Simulation summary

1. Ga6 S1 Se5 (space group #8): PET-OMat-S+D3(BJ) (machine-learned potential) bulk elastic modulus 32 GPa
2. ThHf2O6 (space group C2/m): r2SCAN meta-GGA (remark: doubtful: two programs disagree under PBEsol) hole eff. mass (directional harmonic avg.) 1.566 m_e
3. Nb3 Ni12 Ti1 (space group #25): DFT (PBE) unit-cell edge length a 4.212 Å, cell length b 10.23 Å, c-axis lattice parameter 4.543 Å
4. PbVO3 (space group P4mm): PW91 highest spin magnetic moment among all atomic sites 0.897 μB
5. Ge1 Si3 Ti2 V2 (space group #25): PET-MAD-S 1.6 (machine-learned potential) bulk elastic modulus 130 GPa
6. manganese selenide (space group #166): DFT (PBEsol) (remark: doubtful) theoretical energy gap 0.3 eV [experiment: MnSe (NaCl type, Fm-3m): band gap 2.5 eV]
7. Hf1 Si4 Ti2 V1 (space group #47): PET-OMAD-S (machine-learned potential) minimum optical phonon frequency ω_min at the Γ point (imaginary modes negative) -88.11 1/cm
8. ordered PtGe₀.₅Si₀.₅ (space group #31), at 10 GPa: DFT (PBEsol) density of states within about 0.2 eV of the Fermi energy 0.223 states/eV per atom
9. Ca1 Cl2 H2 Rb2 (space group #123), on the lattice of K2CaH2Cl2: r²SCAN+D3(BJ) (remark: doubtful) hole eff. mass (directional harmonic avg.) 1.958 m_e
10. BiFeO3 (space group R3c): DFT (PBEsol) (remark: not the ground state) enthalpy of formation -1.3 eV/atom
11. carbon dioxide (space group #119): PBEsol+D3(BJ) enthalpy of formation -1.1 eV/atom
12. Co3PtPd8Ni4 (space group R3m), at 8 GPa: DFT (PBEsol) volume change -3.346 %